ZrTi2N3 (space group P-3m1), at 5 GPa by PBEsol (remark: without LO-TO splitting) → top zone-centre optical mode 607 cm^-1
BiSbSe3 (space group R3m), +1% biaxial strain in the (0001) plane, other dimensions held by PBE+D3(BJ) (remark: without LO-TO splitting) → top zone-centre optical mode 188 cm^-1